| crystal | theory | remark | result |
|---|---|---|---|
| film of face-centered cubic Al(111) on rhombohedral TlBiS2(0001) | r²SCAN+rVV10 | this method failed a lab check: work of separation | work of separation W_sep 0.355 J m⁻² |
| film of cubic MgS(100) on orthorhombic YFeO3(100) | r²SCAN+rVV10 | - | work of separation W_sep 0.805 J m⁻²; shortest film–substrate distance 2.10 angstrom; interface dipole Δ 0.253 eV |
| film of tetragonal V3B2(100) on tetragonal PdSe(001) | r²SCAN+rVV10 | this method failed a lab check: work of separation | work of separation W_sep 3.77 J m⁻² |
| F-43m InAs(110) on Pnma MoO3(100), fit 2 | r²SCAN+rVV10 | - | work of separation W_sep 0.280 J m⁻²; shortest film–substrate distance 1.80 angstrom; interface dipole Δ -2.30 eV |
| film of tetragonal FePt(100) on hexagonal BN(0001) | r²SCAN+rVV10 | this method failed a lab check: work of separation | work of separation W_sep 0.704 J m⁻² |
| film of cubic ScNiSb(110) on α-NaFeO2-type KBiS2(10-14) | r²SCAN+rVV10 | - | work of separation W_sep 1.07 J m⁻²; shortest film–substrate distance 2.51 angstrom; interface dipole Δ 0.984 eV |
| film of cubic CaSe(100) on cubic AlP(110) | r²SCAN+rVV10 | - | work of separation W_sep 0.403 J m⁻²; shortest film–substrate distance 2.53 angstrom; interface dipole Δ -1.26 eV |
| film of cubic YIr2(111) on cubic MgAg(111) | r²SCAN+rVV10 | - | work of separation W_sep 3.05 J m⁻²; shortest film–substrate distance 2.63 angstrom; work function difference (YIr2 minus MgAg) 0.0784 eV |